Calculated properties

| crystal | space group | theory | formation energy [eV/atom] |
|---|---|---|---|
| V$_5$Mo | P4/mmm | HSE06 | -0.05 |
| InGaScAsS$_3$ | Cm | r2SCAN+D3(BJ)-ATM | -0.99 |
| Pt$_2$NiIn | P4/mmm | MS1 | -0.34 |
| Ti$_2$Nb$_3$Fe | R-3m | PET-OMat-S (machine-learned potential) | 0.06 |
| Mg2Zn3SSe4 | R3m | OFR2 | -0.98 |
| IrAgCu$_2$ | Pmm2 | LDA | 0.26 |
| CdScAu$_2$Si$_2$ | P-6m2 | RPA@r2SCAN | -0.35 |
| BaSbAs | Amm2 | LDA | -0.83 |